Simulation summary

HSE gives selenium-site arsenic (site 2 of 2) in monoclinic Pb₇S₄Se₃ (space group No. 12) (1 in 9) a substitution energy of 1.87 eV. r2SCAN+SOC gives palladium-site arsenic in MnP-type palladium monosilicide (space group No. 62) (1 in 16) (remark: doubtful: it includes the strain energy of another functional's geometry) a substitution energy of 3.18 eV. HSE gives germanium-site silicon (site 1 of 2) in orthorhombic germanium(IV) sulfide (space group No. 43) (1 in 12) (remark: doubtful: it includes the strain energy of another functional's geometry) a substitution energy of -0.97 eV. GGA-PBEsol predicts that palladium-site platinum (next to 4 Ag and 8 Pd) in tetragonal Pd₆AuAg (space group No. 123) (1 in 24) has a substitution energy of 0.01 eV. GGA-PBEsol predicts that chlorine-site selenium (site 1 of 2) in rhombohedral Na₂PbMnCl₆ (space group No. 146) (1 in 24) has a substitution energy of 2.23 eV. r2SCAN+rVV10 gives In substituting for Ca in CaB2C2 (space group I4/mcm) (1 in 8) (remark: doubtful: it includes the strain energy of another functional's geometry) a substitution energy of 4.60 eV. PET-OMat-S (machine-learned potential) gives molybdenum-site tungsten in rhombohedral MoNi₂Si₃ (space group No. 160) (1 in 4) a substitution energy of 0.41 eV. r²SCAN predicts that phosphorus-site gallium (site 2 of 2) in orthorhombic cadmium diphosphide (space group No. 33) (1 in 16) has a substitution energy of 1.29 eV. BEEF-vdW predicts that vanadium-site lithium in AlB2-type vanadium diboride (space group No. 191) (1 in 8) (remark: doubtful: it includes the strain energy of another functional's geometry) has a substitution energy of 1.24 eV. GGA-PBEsol predicts that aluminum-site zinc (next to 12 Ag) in triclinic Ag₇Al₃ (space group No. 2) (1 in 9) (remark: doubtful) has a substitution energy of 0.20 eV. r²SCAN predicts that Cu substituting for Ir in MoIr3 (space group P63/mmc) (1 in 18) has a substitution energy of 1.05 eV. HSE predicts that hafnium-site titanium (site 2 of 2) in monoclinic Sr₃CaHf₄O₁₂ (space group No. 6) (1 in 8) (remark: doubtful: it includes the strain energy of another functional's geometry) has a substitution energy of 1.20 eV. rVV10 predicts that Nb substituting for Zr (next to 4 S and 2 Se) in ZrSSe (space group Pm) (1 in 8) (remark: doubtful) has a substitution energy of 2.05 eV. PET-OMAD-S (machine-learned potential) predicts that cadmium-site gallium in monoclinic Pb₃CdS₂Te₂ (space group No. 6) (1 in 4) has a substitution energy of 0.39 eV. GGA-PBEsol gives calcium-site strontium in cubic perovskite rubidium calcium hydride (1 in 8) a substitution energy of 0.39 eV. GGA-PBEsol predicts that Ni substituting for Ru in BaLaRu2Ge2 (space group P4mm) (1 in 8) has a substitution energy of 0.07 eV.